Computed values

| formula | case | theory | remark | core-level Hf 4f7/2 binding-energy shift (relative to the substrate's own line) [eV] |
|---|---|---|---|---|
| bare monoclinic HfO2(-111) | surface Hf atom (bonded to 6 O, and to O of the adsorbate; 1.3 Å below the adsorbate-free surface's top heavy atom) beside intact adsorbed EtCOOH, coverage 0.76 per nm² | PBEsol ΔSCF on r2SCAN+rVV10 geometries | its lab check passed, but had no case like this; at best metastable, as a reacted form is lower; a bond of the surface opens; less sure for a transition metal in a compound | 0.08 |